## InNZn2 in No. 194
r2SCAN+D3(BJ) results
computed E_gap: 0.00 eV

## V2AlC MAX phase in P63/mmc, -0.5% biaxial strain in the (10-10) plane
HSE06 hybrid DFT results
volume: 11.5 Å³ per atom

## Co5Si in No. 10
r2SCAN+rVV10 results
density of states within about 0.4 eV of the Fermi energy: 0.761 states/eV per atom
DOS spin polarization near EF: -56.53 %
largest atomic spin magnetic moment: 1.747 μB

## InAuNiSn in P3m1, +1.5% biaxial strain in the (11-20) plane
HSE06 hybrid DFT results
remark: doubtful
E(ε) − E(0): 3.287 meV per atom

## BrClIRh in No. 5
optB88-vdW results
effective mass of electrons: 1.14 m0

## ScPd2Cu in P4/mmm
r2SCAN meta-GGA results
volume: 14.9 Å³ per atom

## Al5O3P3 in No. 25
SevenNet-0 (machine-learned potential) results
modulus of rigidity (Hill average): 26.03 GPa
Hill-averaged Young's modulus: 69.50 GPa
polycrystalline Poisson's ratio ν (Hill average): 0.335
aggregate compressional wave velocity VP: 6.795 km s⁻¹
isotropic aggregate VS: 3.383 km s⁻¹
Debye temperature ΘD from the average sound velocity: 428.8 K

## Br4LiNaSr in No. 8
HSE06 hybrid DFT results
volume: 32.5 Å³ per atom

## C3V5W in No. 156
rMS-RPBEl results
computed E_gap: 0.00 eV

## Ga2NiRhSr in No. 119
HSE06 hybrid DFT results
volume: 18.8 Å³ per atom

## BrGaI2 in No. 12, P = 4.5 GPa
rVV10 results
volume: 31.9 Å³ per atom

## disodium hexafluorozirconate (Na2ZrF6) in No. 189
HSE06 hybrid DFT results
computed min. direct gap: 9.141 eV

## CuNi7 in No. 225
PET-OMat-S (machine-learned potential) results
formation energy from the elements: 0.02 eV/atom

## Ag2GaLaPt in No. 107
mBEEF results
computed E_gap: 0.00 eV

## MoVSi2 in P2/m, on the lattice of TiVSi2
DFT-LDA results
computed E_gap: 0.00 eV

## omega-niobium metal, uniaxial strain ∥ [1-100]: +3%
r2SCAN meta-GGA results
remark: without LO-TO splitting
highest-frequency Γ mode without LO–TO splitting: 194 cm⁻¹